Simulation summary

crystal  case  method  remark  Bader charge of the reacting Si atom at the transition state [e]
amorphous SiO2 with 4.1 OH per nm²  reaction O-H* + SiH3(nBu) → O-SiH2(nBu)* + H2 (SiH3(nBu) = butylsilane), 1.45 nm² cell  r2SCAN+rVV10  one patch of a glass that a learned potential made; the slab has a lower form  2.90